DFT (PBE) gives RhTe (P63/mmc) a D(E) averaged from about 0.4 eV below to about 0.4 eV above EF of 0.640 states/eV per atom.
DFT (PBE) gives trigonal NbMoCN (P3m1) a D(E) averaged from about 0.4 eV below to about 0.4 eV above EF of 0.391 states/eV per atom.
DFT (PBE) predicts that a substitutional Hf impurity at the Nb site (site 1 of 2) in monoclinic Ta2Nb2AsP3 (C2) (x_Hf = 12.5%) has a D(E) averaged from about 0.4 eV below to about 0.4 eV above EF of 0.257 states/eV per atom.
RPBE gives the neutral N vacancy (next to 4 Hf and 2 Nb) in cubic Hf3NbN4 (Pm-3m) (periodic cell with 32 atoms) a D(E) averaged from about 0.4 eV below to about 0.4 eV above EF of 0.346 states/eV per atom.
PBE+D3 predicts that a substitutional Bi impurity at the Te site (6-fold site) in Bi2Te3-type In2Te3 (x_Bi = 16.7%) has a D(E) averaged from about 0.4 eV below to about 0.4 eV above EF of 0.417 states/eV per atom.
r2SCAN meta-GGA predicts that a substitutional Te impurity at the P site in monoclinic GaInP2 (C2/m) (substitution level 1/18) has a D(E) averaged from about 0.4 eV below to about 0.4 eV above EF of 0.408 states/eV per atom.
DFT (PBEsol) predicts that the neutral C vacancy (next to 6 Ti) in rhombohedral TiHfCN (R3m) (periodic cell with 32 atoms) has a D(E) averaged from about 0.4 eV below to about 0.4 eV above EF of 0.275 states/eV per atom.
r2SCAN meta-GGA predicts that trigonal Si2CGe (P3m1) has a D(E) averaged from about 0.4 eV below to about 0.4 eV above EF of 0.158 states/eV per atom.
DFT-LDA gives the neutral Sn vacancy in orthorhombic VSnO4 (Cmmm) (periodic cell with 24 atoms) (remark: doubtful) a D(E) averaged from about 0.4 eV below to about 0.4 eV above EF of 0.002 states/eV per atom.
LAK predicts that trigonal GaAl3N3P (P3m1) has a D(E) averaged from about 0.4 eV below to about 0.4 eV above EF of 0.034 states/eV per atom.
DFT (PBE) gives the neutral Au vacancy in rhombohedral PtAuIn4 (R-3m) (periodic cell with 24 atoms) a D(E) averaged from about 0.4 eV below to about 0.4 eV above EF of 0.406 states/eV per atom.
PBEsol+U predicts that rhombohedral Ti5C2N3 (R-3m) has a D(E) averaged from about 0.4 eV below to about 0.4 eV above EF of 0.311 states/eV per atom.
DFT-LDA predicts that orthorhombic MgScB4 (Pmmm) has a D(E) averaged from about 0.4 eV below to about 0.4 eV above EF of 0.195 states/eV per atom.
r2SCAN meta-GGA gives a substitutional Ta impurity at the W site in orthorhombic WMoN2 (Pmc21) (x_Ta = 25%) a D(E) averaged from about 0.4 eV below to about 0.4 eV above EF of 0.383 states/eV per atom.
rev-vdW-DF2 predicts that Hf2ZrSTe3Se2 (Cm) has a D(E) averaged from about 0.4 eV below to about 0.4 eV above EF of 0.233 states/eV per atom and a mixing enthalpy with respect to Cm Hf2ZrSSe5 and Cm Hf2ZrSTe5 of 5.048 meV atom⁻¹.
DFT (PBEsol) predicts that a substitutional Ni impurity at the Cu site in cubic Li2CuSn (F-43m) (x_Ni = 12.5%) has a D(E) averaged from about 0.4 eV below to about 0.4 eV above EF of 0.282 states/eV per atom.
SCAN predicts that tetragonal Sr4InBi (P4mm) (remark: doubtful) has a D(E) averaged from about 0.4 eV below to about 0.4 eV above EF of 0.700 states/eV per atom.
DFT-LDA predicts that δ-TiH2 has a D(E) averaged from about 0.4 eV below to about 0.4 eV above EF of 0.472 states/eV per atom.
DFT (PBEsol) predicts that a substitutional Zr impurity at the Sc site in B1 ScN (substitution level 1/16) has a D(E) averaged from about 0.4 eV below to about 0.4 eV above EF of 0.069 states/eV per atom.
DFT (PBE) gives a substitutional Cd impurity at the Cu site (next to 3 Al, 6 Cu and 3 Pt) in rhombohedral PtCu4Al2 (R3m) (x_Cd = 6.25%) a D(E) averaged from about 0.4 eV below to about 0.4 eV above EF of 0.335 states/eV per atom.
r2SCAN meta-GGA predicts that tetragonal In5P3Bi2 (I-4m2) (remark: doubtful) has a D(E) averaged from about 0.4 eV below to about 0.4 eV above EF of 0.048 states/eV per atom.
LAK predicts that InGa3P2Sb2 (Cm) has a D(E) averaged from about 0.4 eV below to about 0.4 eV above EF of 0.023 states/eV per atom.
PBE+D3(BJ) predicts that hexagonal TaMo2SnS8 (P-6m2) has a D(E) averaged from about 0.4 eV below to about 0.4 eV above EF of 0.219 states/eV per atom.
DFT (PBE) predicts that a substitutional vanadium impurity at the Mo site in trigonal NbMoSe2Te2 (P3m1) (substitution level 1/4) (remark: doubtful) has a D(E) averaged from about 0.4 eV below to about 0.4 eV above EF of 0.578 states/eV per atom.